DFT results

HSE06 predicts that ThPt2Si2 (P4/nmm) has a calculated band gap of 0.0 eV.